First-principles data

Task: estimate the GGA-PBEsol result for a substitutional N impurity at the O site (site 1 of 3) in orthorhombic ditantalum pentoxide (Cmmm, no. 65) (1 in 20).
Answer: total magnetic moment per cell 1 μB and highest spin moment of any atom 0.496 μB